IrNbSi [No. 62]
functional: MACE-MPA-0 (machine-learned potential)
E_form: -0.87 eV atom⁻¹